Calculated properties

Crystal & Space group & Functional & DOS at E_F [per eV per atom] \\
\hline
Hf₄NbSn₃ & I4/mcm & r²SCAN & 0.66 \\
Mg₆GaSn & Amm2 & r²SCAN & 0.35 \\
Ti₃Ni₂Pd₂As₄ & Pm & r²SCAN & 0.20 \\
Hf2AgIn3 & P4/mmm & r²SCAN & 0.47 \\
Sc₂CuB₆ & Pbam & r²SCAN & 0.29 \\
ScCoNiB₂ & I4̄m2 & r²SCAN & 0.36 \\
TiV₂Ir & F4̄3m & r²SCAN & 0.55 \\
IrZn₃ & I4/mmm & r²SCAN & 0.31 \\
La₂Pt₃Ga₆ & P6̄2m & r²SCAN & 0.47 \\
LaMg2GaSn & I4mm & r²SCAN & 0.61 \\
Ce₃NiPt₂In₃ & P6̄2m & r²SCAN & 1.47 \\
Pu2TcAu & P4/mmm & r²SCAN & 1.27 \\